TASK gives Zn on Al's site near the interface of amorphous Al2O3 on amorphous InGaZn4O7 (0.9 Å into the amorphous Al2O3 from interface 2, at a site bonded to 5 O) (remark: one site in one model; one charge is only metastable; the glass itself may hold the carrier; involves a charge at which the stack's own anions bond to each other; not converged with the cell's size; the same calculation in HSE06 missed its lab check) a transition level above valence band of amorphous InGaZn4O7 (+1/0) of -0.36 eV.